Computed values

When an O atom (bonded to 2 In and 2 Zn at 1.90 to 2.25 Å) in amorphous InGaZnO4 of low density (4.75 g/cm³) (defect-free, quenched sample 8) is calculated with r2SCAN (remark: such values missed their lab check; a learned potential made the glass), the oxygen-17 quadrupolar coupling C_Q is -1.81 MHz and the electric-field-gradient (EFG) asymmetry η is 0.72.